Computed values

Task: estimate the r2SCAN+rVV10//rev-vdW-DF2 result for the SiH2I2 adsorbate on a NiSi(111) slab with Ni/Si termination and 1.9 preadsorbed C5H5 per nm² (1.54 nm² cell) (remark: the same calculation in rev-vdW-DF2 missed its lab check on clean surfaces; an adsorbed state may be short-lived; the clean surface's cell may differ in width; it binds differently on the clean surface).
Answer: ΔE_ads relative to the clean surface (positive = weaker adsorption) 0.10 eV